Simulation summary

At the r2SCAN level, an O atom (bonded to 2 In and 2 Zn; 3.30 Å from the defect) at an O vacancy holding one H (charge +1; as H on metal; the missing O was bonded to 1 In, 1 Ga and 2 Zn; nearest metals Ga at 1.8 Å, Zn at 2.2 Å, In at 2.5 Å, Zn at 2.9 Å and Ga at 3.2 Å) in In-Ga-Zn oxide (amorphous, 1:1:2 metal atomic ratio) (remark: not checked against measurements; a learned potential made the glass; without the cell's charged background, about 0.2 eV higher per unit of positive charge; with the core hole its sign may differ) shows an O 1s binding energy shift in the initial-state approximation, relative to the O mean in the pristine film of 0.06 eV and a defect-induced initial-state shift in the O 1s binding energy of the same atom of -0.01 eV.

At the r2SCAN level, an O atom (bonded to 2 Ga and 1 Zn; 2.83 Å from the defect) at interstitial H (charge -1; as H on metal; nearest metals Ga at 1.7 Å, Ga at 1.8 Å, Zn at 2.7 Å, Zn at 3.0 Å and Ga at 3.1 Å) in amorphous gallium-zinc oxide (2:1 Ga:Zn) (remark: not checked against measurements; a learned potential made the glass; usually not the lowest form at this charge; without the cell's charged background, about 0.2 eV higher per unit of positive charge; with the core hole its sign may differ) shows an O 1s binding energy shift in the initial-state approximation, relative to the O mean in the pristine film of -0.35 eV and a defect-induced initial-state shift in the O 1s binding energy of the same atom of -0.29 eV.

According to r2SCAN, an O atom (bonded to 2 In, 1 Ga and 1 Zn; 2.69 Å from the defect) at an O vacancy with one H 2.3 Å away (charge -1; as H on metal; the missing O was bonded to 2 In and 1 Ga; the metals nearest to the vacant site are Ga at 1.4 Å, In at 1.8 Å, In at 2.2 Å, Ga at 3.3 Å and Zn at 3.5 Å) in non-crystalline InGaZnO4 formed by cooling at 3 kelvin per picosecond (remark: not checked against measurements; a learned potential made the glass; metals trap two of the electrons, and in HSE06 such forms are almost never as stable as charge +1; without the cell's charged background, about 0.2 eV higher per unit of positive charge; with the core hole its sign may differ) has an O 1s binding energy shift in the initial-state approximation, relative to the O mean in the pristine film of -0.38 eV and a defect-induced initial-state shift in the O 1s binding energy of the same atom of -0.35 eV.

At the r2SCAN level, an O atom (bonded to 3 In and 1 Zn; 3.84 Å from the defect) at interstitial H (charge -1; as a hydroxyl; nearest metals Zn at 2.5 Å, Zn at 2.5 Å, In at 2.6 Å, In at 2.9 Å and In at 3.1 Å) in amorphous indium-zinc oxide (1:1 In:Zn) (remark: not checked against measurements; a learned potential made the glass; it may ionize in a larger cell; metals trap two of the electrons, and in HSE06 such forms are almost never as stable as charge +1; includes a lasting rearrangement of the glass; without the cell's charged background, about 0.2 eV higher per unit of positive charge; with the core hole its sign may differ) shows an O 1s binding energy shift in the initial-state approximation, relative to the O mean in the pristine film of 0.15 eV and a defect-induced initial-state shift in the O 1s binding energy of the same atom of 0.08 eV.

According to r2SCAN, an O atom (bonded to 2 Ga and 1 Zn; to 1 In, 2 Ga and 1 Zn without the defect; 3.66 Å from the defect) at an O vacancy holding one H (charge -1; as H on metal; the missing O was bonded to 2 In, 1 Ga and 1 Zn; nearest metals Ga at 2.1 Å, In at 2.2 Å, Zn at 2.2 Å, In at 2.4 Å and Zn at 3.2 Å) in In-Ga-Zn oxide (amorphous, 1:3:2 metal atomic ratio) (remark: not checked against measurements; a learned potential made the glass; it may ionize in a larger cell; metals trap two of the electrons, and in HSE06 such forms are almost never as stable as charge +1; without the cell's charged background, about 0.2 eV higher per unit of positive charge; with the core hole its sign may differ) has an O 1s binding energy shift in the initial-state approximation, relative to the O mean in the pristine film of -0.42 eV and a defect-induced initial-state shift in the O 1s binding energy of the same atom of -0.38 eV.

At the r2SCAN level, an O atom (bonded to 3 Ga; 2.77 Å from the defect) at an O vacancy holding one H (charge +1; as H on metal; the missing O was bonded to 3 Ga; nearest metals Ga at 1.9 Å, Ga at 2.0 Å, Ga at 2.1 Å, Ga at 3.0 Å and Ga at 3.5 Å) in amorphous gallium-zinc oxide (5:1 Ga:Zn) (remark: not checked against measurements; a learned potential made the glass; without the cell's charged background, about 0.2 eV higher per unit of positive charge; with the core hole its sign may differ) shows an O 1s binding energy shift in the initial-state approximation, relative to the O mean in the pristine film of -0.27 eV and a defect-induced initial-state shift in the O 1s binding energy of the same atom of -0.09 eV.

At the r2SCAN level, an O atom (bonded to 3 In and 1 Zn; 3.39 Å from the defect) at interstitial H (charge -1; as H on metal; nearest metals Zn at 1.6 Å, In at 2.0 Å, In at 2.7 Å, Ga at 3.1 Å and In at 3.4 Å) in amorphous In-Ga-Zn oxide (In:Ga:Zn = 3:1:1) (remark: not checked against measurements; a learned potential made the glass; usually not the lowest form at this charge; without the cell's charged background, about 0.2 eV higher per unit of positive charge; with the core hole its sign may differ) shows an O 1s binding energy shift in the initial-state approximation, relative to the O mean in the pristine film of 0.64 eV and a defect-induced initial-state shift in the O 1s binding energy of the same atom of 0.11 eV.

At the r2SCAN level, an O atom (bonded to 3 In; 3.04 Å from the defect) at an O vacancy (charge +2; the missing O was bonded to 3 In and 1 Zn; nearest metals In at 2.3 Å, Zn at 2.4 Å, In at 2.7 Å, In at 2.8 Å and In at 3.0 Å) in amorphous indium-zinc oxide (2:1 In:Zn) (remark: not checked against measurements; a learned potential made the glass; includes a lasting rearrangement of the glass; without the cell's charged background, about 0.2 eV higher per unit of positive charge; with the core hole its sign may differ) shows an O 1s binding energy shift in the initial-state approximation, relative to the O mean in the pristine film of 0.05 eV and a defect-induced initial-state shift in the O 1s binding energy of the same atom of 0.78 eV.

At the r2SCAN level, an O atom (bonded to 1 In and 2 Ga; to 2 In and 2 Ga without the defect; 2.83 Å from the defect) at an O vacancy (charge +2; the missing O was bonded to 2 In and 1 Ga; nearest metals Ga at 2.6 Å, In at 2.6 Å, In at 2.8 Å, In at 3.2 Å and In at 3.4 Å) in amorphous indium-gallium oxide (2:1 In:Ga) (remark: not checked against measurements; a learned potential made the glass; includes a lasting rearrangement of the glass; without the cell's charged background, about 0.2 eV higher per unit of positive charge; with the core hole its sign may differ) shows an O 1s binding energy shift in the initial-state approximation, relative to the O mean in the pristine film of -0.03 eV and a defect-induced initial-state shift in the O 1s binding energy of the same atom of -0.01 eV.

At the r2SCAN level, an O atom (bonded to 4 In; to 3 In without the defect; 3.23 Å from the defect) at interstitial H (charge -1; as a hydroxyl; nearest metals In at 2.6 Å, In at 3.0 Å, In at 3.0 Å, In at 3.3 Å and In at 3.3 Å) in amorphous In-Zn oxide (In:Zn = 5:1) (remark: not checked against measurements; a learned potential made the glass; the structure isn't a minimum in HSE06; it may ionize in a larger cell; metals trap two of the electrons, and in HSE06 such forms are almost never as stable as charge +1; includes a lasting rearrangement of the glass; without the cell's charged background, about 0.2 eV higher per unit of positive charge; with the core hole its sign may differ) shows an O 1s binding energy shift in the initial-state approximation, relative to the O mean in the pristine film of 0.17 eV and a defect-induced initial-state shift in the O 1s binding energy of the same atom of 0.34 eV.

At the r2SCAN level, an O atom (bonded to 1 In and 3 Zn; 3.31 Å from the defect) at interstitial H (charge -1; as a hydroxyl; nearest metals Zn at 2.3 Å, Zn at 2.5 Å, In at 2.6 Å, In at 2.6 Å and In at 2.8 Å) in amorphous indium-zinc oxide (1:2 In:Zn) (remark: not checked against measurements; a learned potential made the glass; it may ionize in a larger cell; metals trap two of the electrons, and in HSE06 such forms are almost never as stable as charge +1; includes a lasting rearrangement of the glass; without the cell's charged background, about 0.2 eV higher per unit of positive charge; with the core hole its sign may differ) shows an O 1s binding energy shift in the initial-state approximation, relative to the O mean in the pristine film of 0.02 eV and a defect-induced initial-state shift in the O 1s binding energy of the same atom of 0.29 eV.

At the r2SCAN level, an O atom (bonded to 1 In and 2 Zn; 3.46 Å from the defect) at an O vacancy with one H 2.5 Å away (charge -1; as H on metal; the missing O was bonded to 3 In; the metals nearest to the vacant site are In at 1.9 Å, In at 2.2 Å, In at 2.4 Å, In at 2.5 Å and Ga at 3.6 Å) in In-Ga-Zn oxide (amorphous, 5:1:6 metal atomic ratio) (remark: not checked against measurements; a learned potential made the glass; it may ionize in a larger cell; metals trap two of the electrons, and in HSE06 such forms are almost never as stable as charge +1; includes a lasting rearrangement of the glass; without the cell's charged background, about 0.2 eV higher per unit of positive charge; with the core hole its sign may differ) shows an O 1s binding energy shift in the initial-state approximation, relative to the O mean in the pristine film of -0.21 eV and a defect-induced initial-state shift in the O 1s binding energy of the same atom of 0.17 eV.